First-principles data

compound	space group	functional	formation energy [eV/atom]
BaAg3	Pmmn, No. 59	r2SCAN meta-GGA	-0.18
K2RuBr2F4	C2/m, No. 12	r2SCAN meta-GGA	-2.08
CaIr2As2	P3221	r2SCAN meta-GGA	-0.67
Cs3TaCl7	P4/mbm, No. 127	r2SCAN+rVV10	-2.06
Na3LiU2Te6	C2/m	r2SCAN+rVV10	-1.11
Pt2GaSn	Pnma	r2SCAN meta-GGA	-0.65
K3EuGe2O7	P6_3/mmc, No. 194	r2SCAN meta-GGA	-2.19
Mn3FeIr12	P4/mmm, No. 123	r2SCAN meta-GGA	-0.20
C24H16O4	C2, No. 5	r2SCAN+rVV10	-0.13
LiTi3Nb(PO4)6	R3, No. 146	r2SCAN meta-GGA	-2.73
Sr2CaAl	P4/mmm, No. 123	r2SCAN meta-GGA	-0.07
C9H8N4	P4_2/n, No. 86	r2SCAN+rVV10	0.29
KZr(HPO4)(PO4)	P2/c, No. 13	r2SCAN meta-GGA	-2.66
LaPd4Zn	Cmmm, No. 65	r2SCAN meta-GGA	-0.75
Hg2WBr8	P-1	r2SCAN+rVV10	-0.48
Np3CmO8	R-3m, No. 166	r2SCAN meta-GGA	-3.58
Mn3Rh3Se8	R-3m, No. 166	r2SCAN meta-GGA	-0.67
GdHICl	P6_3mc, No. 186	r2SCAN+rVV10	-1.72
Ag3UCl8	C222, No. 21	r2SCAN+U	-1.21
C30H24CoN4O14	P-1, No. 2	r2SCAN+rVV10	-0.33
V5As3	Pnma, No. 62	r2SCAN meta-GGA	-0.57
TlCoS4	P-1, No. 2	r2SCAN+rVV10	-0.27
Ba2LaPt	Amm2, No. 38	r2SCAN+rVV10	-0.52
VFe2Zn	P4/mmm, No. 123	r2SCAN meta-GGA	0.01
LaCmPo6	Amm2, No. 38	r2SCAN+rVV10	-0.94
Sr3Ga4Sn2	C2/m, No. 12	r2SCAN meta-GGA	-0.62
FrClF3	I4/mmm, No. 139	r2SCAN meta-GGA	-1.63
MgNbRuRh	F-43m	r2SCAN meta-GGA	-0.49
RbLuO2	P6_3/mmc, No. 194	r2SCAN meta-GGA	-2.95
CuCoV4O12	P1, No. 1	r2SCAN+U	-2.05
Y8Sb3AsTe4	R-3m, No. 166	r2SCAN+rVV10	-1.58
Sr2Pt4InSb3	P-4m2, No. 115	r2SCAN meta-GGA	-0.87